Simulation summary

## adsorbate-free β-phase Ga$_{2}$O$_{3}$(010), ordered monolayer of the alcohol C8H18O (R-OH → RO* + H*, R = octyl, H* on a surface anion), 2-molecule cell, 2.91 molecules/nm²
r2SCAN+rVV10 on rev-vdW-DF2 geometries results
remark: this kind of calculation missed its lab check; such changes were mostly too negative; includes a rearrangement of the surface
Φ$_{coated}$ − Φ$_{uncoated}$ (step in E$_{vac}$ at zero band bending): -0.01 eV

## zircon (ZrSiO$_{4}$), C$_{Zr}$ defect
HSE06 results
shortest C–O separation, defect charge -3: 1.26 Å
off-center displacement of C (charge state -3): 1.40 Å

## hydroxylated anatase TiO2(001), with 4.7 terminal OH per nm², surface O atom (bonded to Ti, and to Ti of the adsorbate; 0.4 Å above the adsorbate-free surface's top heavy atom) beside the adsorbed product of the step O-H* + TiCl4 → O-TiCl3* + HCl, coverage 0.78 per nm²
PBEsol ΔSCF on r2SCAN+rVV10 geometries results
remark: its lab check passed, but had no case like this; the real surface's full reconstruction is left out; the product may have lower forms
E$_{B}$(O 1s) (adsorbate-free surface E$_{vac}$ = 0, calibrated to one experimental line): 535.73 eV
O 1s binding energy shift relative to the substrate peak: 0.04 eV

## diffusion of the pair of substitutional Sb and a vacancy on Si sites along the (114)[1-10] symmetric tilt grain boundary in C11b MoSi2
GGA-PBEsol results
remark: not checked against measurements
segregation energy relative to the same defect in bulk MoSi$_{2}$ (negative = favourable): -3.34 eV